DFT results

Calculations on a free-standing ZrO2 slab (parent phase: polar orthorhombic Pca21, orientation: (001), cation layers: 3) (P ∥ c, F⁻(ads) on the P+ face and substitutional F_O on the P− face, 1 of each per 27 Å² cell) with one-shot HSE06 on r²SCAN+rVV10 orbitals and geometries (remark: not checked against measurements; the bare film is only metastable) yield a formation energy per surface charge pair from the bare film and HF, with H2O as byproduct (negative values are favorable) of -3.775 eV and a ΔIP vs. bare film (bulk VBM reference, mean of both surfaces) of 0.01 eV.